| Crystal | Symmetry | Functional | Remark | Result |
|---|---|---|---|---|
| LiPOS | No. 156 | PBEsol | - | theoretical density 2.815 g/cm3; mean nearest-neighbour distance 2.230 Å; lattice constant a 3.204 Å; c-axis length 5.704 Å; average distance from the P site to its 7 nearest neighbors 2.275 Å |
| La2CoZrO6 | No. 225 | PBE | not the ground state | theoretical density 6.578 g/cm3 |